Calculated properties

WC predicts that GaPd6Nb in #123 (fixed NbNi6Ga cell) has a density of states N(E) averaged over approximately E_F ± 0.2 eV of 0.175 states/eV per atom.

DFT-PBEsol predicts that GaAgNiSr in #160 (fixed SrNiCuGa cell) has a density of states N(E) averaged over approximately E_F ± 0.2 eV of 0.522 states/eV per atom and a Fermi velocity averaged over the Fermi surface of 5.910 10⁵ m/s.

WC predicts that ZnAu2Ti in #225 has a density of states N(E) averaged over approximately E_F ± 0.2 eV of 0.546 states/eV per atom and a Fermi velocity averaged over the Fermi surface of 4.787 10⁵ m/s.

vdW-DF3-opt2 gives Cu4CdS4Se in #160 a density of states N(E) averaged over approximately E_F ± 0.2 eV of 0.791 states/eV per atom.